DFT results

Calculations on Ru substituting for Ni (Ru_Ni) in Al3Ni2 (space group P-3m1) with RPBE on r2SCAN geometries (remark: not checked against measurements) yield a dissolution energy of Ru with elemental bulk Ru and Ni as reference states of 0.45 eV.

With optB86b-vdW on r2SCAN geometries, we obtain for Mn substituting for vanadium (Mn_V) in VN (space group P-6m2) (remark: not checked against measurements) a dissolution energy of Mn with elemental bulk Mn and V as reference states of 1.96 eV.

Calculations on Bi substituting for C (Bi_C) in TiC (space group Fm-3m) (chemical-potential range limited by precipitation of the pure elements or by vacancies forming spontaneously, without other compounds as competing phases) with PBEsol on r2SCAN geometries (remark: not checked against measurements) yield a defect formation energy of dissolved Bi, Ti-rich chemical potentials, bulk Bi reference of 7.23 eV and a defect formation energy of dissolved Bi, C-rich chemical potentials, bulk Bi reference of 7.90 eV.

Calculations on an Mn atom dissolved interstitially in amorphous HfSiO4 (net charge +3, Fermi energy at midgap, cell average over ground-state sites) with DD-PBE0 on r2SCAN geometries (remark: not checked against measurements; a learned potential made the glass) yield an incorporation energy relative to an isolated Mn atom of -2.44 eV.